1. stannous chloride(011̄2) slab (space group P3̄m1, no. 164): r2SCAN+rVV10 (remark: perhaps lowered by a distortion) surface energy 0.1 J/m²
2. Hf₂TaW₃(101̄2) slab (space group P6₃/mmc, no. 194): r²SCAN surface energy 3.0 J/m²
3. ScRu₂B₂(110) slab (space group Fddd, no. 70): r²SCAN surface energy 2.1 J/m²
4. Cr₄ZrN₅(001) slab (space group I4/m, no. 87): r²SCAN surface energy 1.3 J/m²
5. La₂IrTa₃O₁₂(101) slab (space group P2₁, no. 4): r²SCAN surface energy 1.3 J/m²
6. Fe₃Co₂B₃(103) slab (space group I4̄2m, no. 121): r²SCAN surface energy 2.5 J/m²
7. Pa₃Ge(110) slab (space group I4̄2m, no. 121): r²SCAN surface energy 1.4 J/m²
8. Mg₈TcCd₈Sn₁₅As₃₂(001) slab (space group P4̄, no. 81): r2SCAN+rVV10 surface energy 0.8 J/m²